Simulation summary

When CoPd5Ni6 in Pmm2 is calculated with MACE-MPA-0 (machine-learned potential), the arithmetic mean of the Voigt and Reuss shear moduli is 45.60 GPa, the Young's modulus (Voigt–Reuss–Hill average) is 126.0 GPa, the Voigt-Reuss-Hill Poisson ratio ν_VRH is 0.381, the speed of sound (longitudinal, polycrystalline) is 4.857 km s⁻¹, the transverse wave speed c_T in a polycrystalline solid is 2.130 km s⁻¹ and the Debye characteristic temperature from elastic data is 304.6 K.
We ran MACE-MPA-0 (machine-learned potential) on Ta4Ni in I4/m and found that its arithmetic mean of the Voigt and Reuss shear moduli is 40.60 GPa, its Young's modulus (Voigt–Reuss–Hill average) is 113.4 GPa, its elastic tensor component C11 is 234.8 GPa, its elastic tensor component C12 is 157.6 GPa, its elastic tensor component C13 is 163.4 GPa and its elastic tensor component C33 is 215.8 GPa.
When Ca2LaPt2PdCd3 in Amm2 is calculated with PET-OMat-S (machine-learned potential), the arithmetic mean of the Voigt and Reuss shear moduli is 27.13 GPa, the Young's modulus (Voigt–Reuss–Hill average) is 71.89 GPa, the Voigt-Reuss-Hill Poisson ratio ν_VRH is 0.325, the speed of sound (longitudinal, polycrystalline) is 3.539 km s⁻¹, the transverse wave speed c_T in a polycrystalline solid is 1.803 km s⁻¹ and the Debye characteristic temperature from elastic data is 210.7 K.
We ran PET-OMAD-S (machine-learned potential) on BaGa2Se2Te2 in Cccm and found that its arithmetic mean of the Voigt and Reuss shear moduli is 14.90 GPa, its Young's modulus (Voigt–Reuss–Hill average) is 37.34 GPa, its Voigt-Reuss-Hill Poisson ratio ν_VRH is 0.254, its speed of sound (longitudinal, polycrystalline) is 2.945 km s⁻¹, its transverse wave speed c_T in a polycrystalline solid is 1.692 km s⁻¹ and its Debye characteristic temperature from elastic data is 177.2 K.
When Cr3Ge in Fm-3m is calculated with MACE-MPA-0 (machine-learned potential), the arithmetic mean of the Voigt and Reuss shear moduli is 41.71 GPa, the Young's modulus (Voigt–Reuss–Hill average) is 114.6 GPa, the elastic tensor component C11 is 193.2 GPa, the elastic tensor component C12 is 130.1 GPa, the elastic tensor component C44 is 50.31 GPa and the Voigt-Reuss-Hill Poisson ratio ν_VRH is 0.374.
We ran SevenNet-0 (machine-learned potential) on BiInTeSe in R3m (remark: doubtful: it relaxed to a cell whose proportions differ from the given one's by over 8%) and found that its arithmetic mean of the Voigt and Reuss shear moduli is 10.59 GPa, its Young's modulus (Voigt–Reuss–Hill average) is 28.19 GPa, its elastic tensor component C11 is 44.90 GPa, its elastic tensor component C12 is 19.12 GPa, its elastic tensor component C13 is 22.98 GPa and its elastic tensor component C33 is 32.32 GPa.
When Ru2CoNiAl4 in Immm is calculated with SevenNet-0 (machine-learned potential), the arithmetic mean of the Voigt and Reuss shear moduli is 47.48 GPa, the Young's modulus (Voigt–Reuss–Hill average) is 130.7 GPa, the highest Γ-point phonon frequency of the simulation cell is 348.1 1/cm, the relative energy taking the P4/mmm atomic ordering with 100% unlike-species pairs as zero is 0.193 meV/atom, the Voigt-Reuss-Hill Poisson ratio ν_VRH is 0.376 and the speed of sound (longitudinal, polycrystalline) is 5.871 km s⁻¹.
We ran PET-MAD-S 1.6 (machine-learned potential) on Hf3NbC2Si2 in P-6m2 and found that its arithmetic mean of the Voigt and Reuss shear moduli is 92.27 GPa, its Young's modulus (Voigt–Reuss–Hill average) is 232.1 GPa, its highest Γ-point phonon frequency of the simulation cell is 581.6 1/cm, its total-energy difference E − E(ordered P3m1) is -6.487 meV/atom, its Voigt-Reuss-Hill Poisson ratio ν_VRH is 0.258 and its speed of sound (longitudinal, polycrystalline) is 5.385 km s⁻¹.
We ran PET-OMat-S (machine-learned potential) on BaAu4Sn in F-43m and found that its arithmetic mean of the Voigt and Reuss shear moduli is 6.02 GPa, its Young's modulus (Voigt–Reuss–Hill average) is 17.60 GPa, its elastic tensor component C11 is 85.28 GPa, its elastic tensor component C12 is 74.32 GPa, its elastic tensor component C44 is 6.40 GPa and its Voigt-Reuss-Hill Poisson ratio ν_VRH is 0.462.
We ran PET-MAD-S 1.6+D3(BJ) (machine-learned potential) on KNaBeGeBr6 in R3 and found that its arithmetic mean of the Voigt and Reuss shear moduli is 3.44 GPa, its Young's modulus (Voigt–Reuss–Hill average) is 9.52 GPa, its elastic tensor component C11 is 22.00 GPa, its elastic tensor component C12 is 12.61 GPa, its elastic tensor component C13 is 10.25 GPa and its elastic tensor component C33 is 15.74 GPa.
When Mg2Zn5O7 in Imm2 (Imm2 atomic arrangement with 29% mixed pairs) is calculated with rigid-ion Morse (force field), the arithmetic mean of the Voigt and Reuss shear moduli is 35.58 GPa, the Young's modulus (Voigt–Reuss–Hill average) is 98.52 GPa, the Voigt-Reuss-Hill Poisson ratio ν_VRH is 0.385, the speed of sound (longitudinal, polycrystalline) is 6.217 km s⁻¹, the transverse wave speed c_T in a polycrystalline solid is 2.693 km s⁻¹ and the Debye characteristic temperature from elastic data is 398.0 K.
When HfSTe in F-43m is calculated with DFT-r2SCAN, the arithmetic mean of the Voigt and Reuss shear moduli is 22.66 GPa, the Young's modulus (Voigt–Reuss–Hill average) is 57.19 GPa, the elastic tensor component C11 is 64.44 GPa, the elastic tensor component C12 is 27.89 GPa, the elastic tensor component C44 is 26.16 GPa and the Voigt-Reuss-Hill Poisson ratio ν_VRH is 0.262.
We ran PET-OMat-S (machine-learned potential) on NiZnSi6N6 in Fm-3m and found that its arithmetic mean of the Voigt and Reuss shear moduli is 5.46 GPa, its Young's modulus (Voigt–Reuss–Hill average) is 15.63 GPa, its elastic tensor component C11 is 59.77 GPa, its elastic tensor component C12 is 27.28 GPa, its elastic tensor component C44 is 2.07 GPa and its Voigt-Reuss-Hill Poisson ratio ν_VRH is 0.432.
When CsKHgPb in Ama2 is calculated with DFT-r2SCAN, the arithmetic mean of the Voigt and Reuss shear moduli is 5.05 GPa, the Young's modulus (Voigt–Reuss–Hill average) is 13.32 GPa, the Voigt-Reuss-Hill Poisson ratio ν_VRH is 0.320, the speed of sound (longitudinal, polycrystalline) is 1.857 km s⁻¹ and the transverse wave speed c_T in a polycrystalline solid is 0.956 km s⁻¹.
When V6GaN in R-3 is calculated with MACE-MPA-0 (machine-learned potential), the arithmetic mean of the Voigt and Reuss shear moduli is 24.56 GPa, the Young's modulus (Voigt–Reuss–Hill average) is 69.37 GPa, the elastic tensor component C11 is 200.8 GPa, the elastic tensor component C12 is 103.6 GPa, the elastic tensor component C13 is 90.90 GPa and the elastic tensor component C33 is 210.2 GPa.
When CoPt2Ni3GeSi5 in Pmm2 is calculated with MACE-MPA-0 (machine-learned potential), the arithmetic mean of the Voigt and Reuss shear moduli is 58.13 GPa, the Young's modulus (Voigt–Reuss–Hill average) is 157.1 GPa and the Voigt-Reuss-Hill Poisson ratio ν_VRH is 0.351.